Calculated properties

AM05 predicts that iron cobalt arsenide (FeCoAs4) in P2/m has a DOS spin polarization near EF of 11.19 % and a largest local spin magnetic moment μ_spin of 0.240 Bohr magnetons.
PBEsol gives Sr2Sc4SO7 in C2/m an atomic volume of 13 Å3/atom.
HSE06 predicts that vanadium platinum silicide (V2PtSi2) in P4/mbm has a density of states within about 0.4 eV of the Fermi energy of 0.462 states/eV per atom.
LDA gives N-site Se (SeN) in epsilon-Co3N (substituted fraction x = 1/6) (remark: doubtful) a substitution energy E_sub of 3.8 eV.